| formula | system | theory | remark | result |
|---|---|---|---|---|
| bare Cu(111) surface | H2 adsorbed on a full inhibitor layer of 1,3-dimethylimidazol-2-ylidene (bound by IMe → C5H7N2* + ½ H2; 3.4 per nm²), 1.48 nm² cell, gas at 10 Pa | transition-state theory on optB88-vdW//r2SCAN+rVV10 | r2SCAN+rVV10 missed its lab check on layers' densities and losses | log10 of the equilibrium fractional coverage by the intact molecule at 250 °C, ignoring reactions -7.1 |
| bare W(110) surface | (cyclopentadienyl)tris(dimethylamido)hafnium adsorbed on a full inhibitor layer of aniline (bound by aniline → C6H6N* + ½ H2; 2.7 per nm²), 1.48 nm² cell, gas at 10 Pa | transition-state theory on rev-vdW-DF2//r2SCAN+rVV10 | not checked against measurements; with estimated vibrations | log10 of the equilibrium fractional coverage by the intact molecule at 250 °C, ignoring reactions -8.2 |
| SiOCH model surface of methylated a-SiO2 (2.8 Si-CH3/nm², 1.4 OH/nm²) | bis(hexafluoroacetylacetonato)copper adsorbed on a full inhibitor layer of (dimethylamino)trimethylsilane (bound by SiMe3(NMe2) + H* → SiC3H9* + C2H7N; 0.7 per nm²), 1.45 nm² cell, gas at 10 Pa | transition-state theory on optB88-vdW//r2SCAN+rVV10 | not checked against measurements; crowded by its periodic images; one patch of a glass that a learned potential made; the slab may have a lower form; with estimated vibrations | log10 of the equilibrium fractional coverage by the intact molecule at 250 °C, ignoring reactions -2.5 |
| bare (100) face of TiN | Mo(CO)6 adsorbed on a full inhibitor layer of (dimethylamino)dimethyl(octyl)silane (bound by SiMe2(nOct)(NMe2) → SiC12H28N* + ½ H2; 1.1 per nm²), less one molecule per cell,, 1.78 nm² cell, gas at 10 Pa | transition-state theory on r2SCAN+rVV10 | not checked against measurements; its electronic state is in doubt; with estimated vibrations | log10 of the equilibrium fractional coverage by the intact molecule at 250 °C, ignoring reactions 0.0 |
| Si0.5Ge0.5(100) with OH on each dimer's Si and H on its Ge, on alternate sides of the row | tricarbonyl(trimethylenemethane)ruthenium adsorbed on a full inhibitor layer of (dimethylamino)trimethylsilane (bound by SiMe3(NMe2) + H* → SiC3H9* + C2H7N; 3.3 per nm²), 1.22 nm² cell, gas at 10 Pa | transition-state theory on r2SCAN+rVV10 | not checked against measurements; one random arrangement of the alloy; with estimated vibrations | log10 of the equilibrium fractional coverage by the intact molecule at 250 °C, ignoring reactions -9.8 |
| a-Si3N4 with 4.3 NH2/nm² and 4.3 NH/nm² | tetrakis(dimethylamido)hafnium adsorbed on a full inhibitor layer of phenol (bound by phenol → C6H5O* + H*; 1.7 per nm²), 1.16 nm² cell, gas at 10 Pa | transition-state theory on optB88-vdW//r2SCAN+rVV10 | not checked against measurements; one patch of a glass that a learned potential made; the slab has a lower form; with estimated vibrations | log10 of the equilibrium fractional coverage by the intact molecule at 250 °C, ignoring reactions -2.5 |
| OH-terminated monoclinic HfO2(-111) (2.3 terminal and 2.3 bridging OH nm⁻²) | MoO2Cl2 adsorbed on a full inhibitor layer of (dimethylamino)trimethylsilane (bound by SiMe3(NMe2) + H* → SiC3H9* + C2H7N; 3.1 per nm²), less one molecule per cell,, 1.31 nm² cell, gas at 10 Pa | transition-state theory on ωB97M-V//r2SCAN+rVV10 | not checked against measurements; the reference layer relaxed to a lower form; with estimated vibrations | log10 of the equilibrium fractional coverage by the intact molecule at 400 °C, ignoring reactions 0.0 |
| bare Ru(0001) surface | H2 adsorbed on a full inhibitor layer of diethyl sulfide (bound by Et2S → C2H5S* + C2H5*; 2.5 per nm²), 1.57 nm² cell, gas at 10 Pa | transition-state theory on optB88-vdW//r2SCAN+rVV10 | r2SCAN+rVV10 missed its lab check on layers' densities and losses; a bond of the adsorbed molecule is much longer than in the gas; the reference surface relaxed to a lower form | log10 of the equilibrium fractional coverage by the intact molecule at 250 °C, ignoring reactions -7.1 |
| bare Mo(110) surface | MoO2Cl2 adsorbed on a full inhibitor layer of benzenethiol (bound by PhSH → C6H5S* + ½ H2; 2.0 per nm²), 1.54 nm² cell, gas at 10 Pa | transition-state theory on optB88-vdW//r2SCAN+rVV10 | not checked against measurements; the inhibitors move aside, over an unknown barrier; with estimated vibrations | log10 of the equilibrium fractional coverage by the intact molecule at 400 °C, ignoring reactions -0.1 |
| GaN(0001), with OH on three in four of the top Ga atoms and H2O on the rest | Mo(CO)6 adsorbed, 1.05 nm² cell, gas at 10 Pa | transition-state theory on optB88-vdW//r2SCAN+rVV10 | not checked against measurements; the polar slab has an unscreened field; the slab has a lower form | log10 of the equilibrium fractional coverage by the intact molecule at 250 °C, ignoring reactions -8.6 |